rhombohedral Cu$_{2}$MgPdSc$_{4}$(11$\bar{2}$0) (R$\bar{3}$m), 11.7 Å film; HSE12s (remark: doubtful: it includes the strain energy of another functional's geometry); surface energy γ: 1.23 J/m^2